amorphous SiO2 with 4.1×10¹⁴ OH/cm², HfCl4 adsorbed on a full inhibitor layer of HCOOH (bound by HCOOH + OH* → CHO2* + H2O; 4.1 per nm²), 1.45 nm² surface unit cell by ωB97M-V//r2SCAN+rVV10 (remark: not checked against measurements; one patch of a glass that a learned potential made; the slab has a lower form) => adsorption energy for molecular (undissociated) adsorption, negative if favorable -1.39 eV